Simulation summary

diffusion of subsurface S toward the Ru(0001) surface (1.7 S atoms/nm², from the most stable site 2.15–4.3 Å below the surface to the most stable surface site) was studied in r²SCAN+rVV10 on rescaled rev-vdW-DF2 geometries (remark: not checked against measurements; metastable, as a structure with a displaced host atom lies lower; the saddle leads to a state with a displaced host atom; not the effective barrier, as the route passes a lower minimum that would trap the atom), where its energy of the saddle point relative to the starting site (without zero-point energy) equals 0.11 eV.

Within harmonic transition-state theory on rev-vdW-DF2, the reaction CH2CO* → CH2* + CO* on Al/Ru-terminated RuAl(110) (remark: this method missed its lab check on barriers; the saddle is mainly another motion than the bond's breaking) is found to have a log10 of the forward rate constant in s⁻¹ (200 °C) of 6.6, a log10 of the forward rate constant in s⁻¹ (300 °C) of 7.8, a log10 of the forward rate constant in s⁻¹ (400 °C) of 8.6, a log10 of the backward rate constant in s⁻¹ (300 °C, per site at unit coverages) of 0.5 and a log10 of the reaction probability per collision from the gas (300 °C) of 0.0.

Within B3LYP-D4/C-PCM, the first intermediate in the aqueous cleavage of the Si-Si bond of Si(OH)F-Si on an edge of a ten-atom cage cut from silicon and capped with H, as on a (100) face (a cluster model of silicon) by OH⁻ with N(CH3)4⁺ (3 further explicit waters, etchant at 1 mol/L, its parts already together, associative path; at this point: adduct) is found to have a Si-Si distance (bond to the leaving group) of 2.363 Å.

tetragonal P42/nmc ZrO2 with La substituting 6.25% of the cation sites and charge-compensating vacancies on 1.56% of the O sites (Zr30La2O63 SQS supercell, one configuration, matched to the polar phase's (001) plane at -1% biaxial strain, own lowest-energy orientation) was studied in r²SCAN+rVV10 (remark: this method missed its lab check), where its energy relative to the polar Pca21 film equals 1.7 meV per formula unit.